Calculated properties

Task: estimate the MACE-MPA-0+D3(BJ) (machine-learned potential) result for a (11-20)-oriented surface of rhombohedral CrF6Rb (R-3) (7.5 Å film) (remark: doubtful).
Answer: E_surf 0.15 J/m2